amorphous InGaZnO4 with a low mass density of 5.24 g cm⁻³, O atom (bonded to 2 Ga and 1 Zn; 3.14 Å from the defect) at interstitial H (charge +1; as a hydroxyl; nearest metals In at 2.6 Å, In at 2.6 Å, In at 2.9 Å, Ga at 3.1 Å and In at 3.1 Å) by r²SCAN (remark: such values missed their lab check; a learned potential made the glass; the sign means little, as η is near 1) => ¹⁷O quadrupole coupling constant (C_Q) 4.29 MHz, quadrupolar asymmetry parameter η_Q 0.99